Ga2MnSbO8 in Cmmm / PET-OMat-S (machine-learned potential) / bulk modulus B0: 170 GPa
CuAl2-type In2Ag, +0.75% axial strain in the [001] direction / r2SCAN+SOC / computed band-gap energy: 0.00 eV; vs experiment: unstrained In2Ag (C16, I4/mcm): band gap 0 eV (a metal, no gap)